DFT results

| Compound | Theory | Depth of the first electron [eV] | Correlation energy U [eV] | Binding energy [eV] |
|---|---|---|---|---|
| threefold vacancy beside Sr in HfO2 at Δμ(O) = −2 eV | VASP (PBEsol, Makov-Payne) | 0.977 | 0.812 | 1.79 |